DFT results

AlN, layered hexagonal, buckling suppressed by constraint, cation-site dopants Li (4.17%) and Hf (8.33%) (0 GPa, Al$_{42}$Hf$_{4}$Li$_{2}$N$_{48}$ quasirandom supercell, single configuration) was studied in HSE06 on r2SCAN+rVV10 geometries (remark: this method missed its lab check), where its theoretical band-gap energy (counting any defect levels) equals 3.5 eV.
Within DD-PBE0 on HSE06 geometries, Zn on Al's site next to interstitial H in wurtzite AlN in P63mc (charge -1, spin 1/2, about Cs symmetry, nucleus: Zn with 4 N at 2.01 to 2.04 Å, part of the defect, 2.37 Å from the atom with the most spin) (remark: this charge is never the stable one) is found to have a C$_{Q}$(⁶⁷Zn) of -3.34 MHz and a spin density integrated over the atom's Voronoi cell of 0.000 electrons.